formula	system	theory	remark	integrated IR absorption intensity per cell, polarised along the surface normal [km/mol]
H/Si(001)-(2×1) (fully covered apart from the reacting sites)	band of the bend of SiH bonded to three Si (2 modes per cell) at the reacting site after the step Ge2H6(g) → Ge2H5* + H* (at the two atoms of one dimer (bare Si and bare Si)), 2.4 nm² cell	rev-vdW-DF2	not checked against measurements; the product may have lower forms	3.3
a-Si$_3$N$_4$ surface (4.3 NH$_2$ nm⁻², 4.3 NH nm⁻²)	band of the Si-N stretch of NH2 bonded to Si (mixed with the motion of the slab's own bonds; 4 modes per cell) at the reacting site before the step N-H* + HfCl4 → N-HfCl3* + HCl, 1.2 nm² cell	rev-vdW-DF2	not checked against measurements; one small patch, and a learned potential made the glass	40
α-cristobalite SiO2(101) with 4.9 single silanols per nm²	band of the bend of OH bonded to Hf and Si (one mode per cell) at the reacting site after the step O-H* + HfCp(NMe2)3 → O-Hf(NMe2)3* + CpH, 1.6 nm² cell	r2SCAN+rVV10	not checked against measurements; the product may have lower forms	57
hydroxylated monoclinic HfO$_2$($\bar{1}$11) slab carrying 2.3 bridging and 2.3 terminal OH groups per square nanometer	band of the Si-O stretch of O bonded to Hf and Si (one mode per cell) at the reacting site after the step O-H* + SiCl4 → O-SiCl3* + HCl, 1.3 nm² cell	DFT-PBEsol	not checked against measurements; the product may have lower forms	64